Q: What does GFN1-xTB (tight binding) give for C2GeSi5 [Cm]?
A: The V/N is 16.1 A^3/atom.

When La (hexagonal close-packed, P63/mmc) is measured, the density is 6.17 g/cm³ (293 K).
Task: estimate the DFT (r2SCAN) result for hcp lanthanum [P6<sub>3</sub>/mmc] (started as hcp).
Answer: lattice constant a 3.823 angstrom, c-axis length 6.005 angstrom, ρ<sub>calc</sub> 6.069 g/cm3, mean nearest-neighbor separation 3.727 angstrom and shortest interatomic distance involving La 3.727 angstrom

Task: estimate the DFT-LDA result for ZrTi<sub>2</sub>Zn<sub>2</sub>Sn<sub>2</sub> [Fmmm] (-3% biaxial strain in the (010) plane, other dimensions held).
Answer: strain energy 32.75 meV/atom and mean in-plane normal stress in the tension-positive convention -10.85 GPa

Task: estimate the revPBE result for Ta<sub>4</sub>RuS<sub>8</sub> [P-3m1].
Answer: theoretical band gap 0.00 eV

Task: estimate the DFT (PBEsol) result for AlB<sub>3</sub>As<sub>4</sub> [P-43m] (-3% biaxial strain in the (001) plane).
Answer: orientationally averaged effective hole mass (harmonic average) 0.234 m_e, strain energy 21.76 meV/atom and mean in-plane normal stress in the tension-positive convention -7.419 GPa

Experimentally, unstrained BN (cubic, F-43m) has a band gap of 6.5 eV (300 K).
Q: What does B3LYP give for zinc-blende boron nitride (-1.5% biaxial strain in the (111) plane)?
A: The theoretical band gap is 6.57 eV.

Task: estimate the PET-OMat-S (machine-learned potential) result for GaAl<sub>2</sub>N<sub>3</sub> [C222] (+2% biaxial strain in the (100) plane).
Answer: strain energy 7.603 meV/atom and mean in-plane normal stress in the tension-positive convention 5.337 GPa

Q: What does LAK give for Hf<sub>2</sub>NbN<sub>3</sub> [Immm]?
A: The electronic DOS in a window of about ±0.2 eV centered on the Fermi energy is 0.294 states/eV per atom.

Q: What does r2SCAN+D3(BJ) give for Zr2TiSSe5 [Cm] (at 1 GPa)?
A: The lattice constant a is 13.55 angstrom, the length of lattice vector b is 3.673 angstrom, the c-axis length is 8.693 angstrom, the ρ<sub>calc</sub> is 5.228 g/cm3, the mean nearest-neighbor separation is 2.570 angstrom and the minimum first-shell distance around Se is 2.569 angstrom.

Q: What does r2SCAN+D3(BJ) give for In<sub>2</sub>GaAlP<sub>4</sub> [Cm]?
A: The orientationally averaged effective hole mass (harmonic average) is 0.241 m_e.

Task: estimate the PET-OMat-S (machine-learned potential) result for Co<sub>4</sub>HfZrSi<sub>4</sub> [C2/m] (+1.5% uniaxial strain along [001], other dimensions held).
Answer: strain energy 2.615 meV/atom and uniaxial stress σ (positive in tension) 4.151 GPa

Task: estimate the DFT-LDA result for H [Cmmm] (+1.5% shear strain between [010] and [100]) (remark: doubtful: this method may have relaxed the cell to another structure than the given one).
Answer: CBM effective mass 0.46 m_e

Task: estimate the DFT-LDA result for Sc<sub>2</sub>YAlP<sub>4</sub> [Pmmm] (at 5 GPa).
Answer: theoretical band gap 0.00 eV

Measurements on unstrained BaTiO3 (Pm-3m) find a band gap of 3.41 eV (thermal gap from high-temperature equilibrium conductivity (above 600 C), conductivity minimum vs PO2).
Task: estimate the GLLB-SC result for cubic BTO [Pm-3m] (-4.5% biaxial strain in the (110) plane, other dimensions held).
Answer: theoretical band gap 3.60 eV

Task: estimate the DFT (PBEsol) result for GaAl5P3As3 [P3m1].
Answer: V/N 21.6 A^3/atom

Task: estimate the PET-OMat-S (machine-learned potential) result for Pt<sub>7</sub>NiGeSi<sub>7</sub> [Pm].
Answer: formation energy from the elements -0.61 eV per atom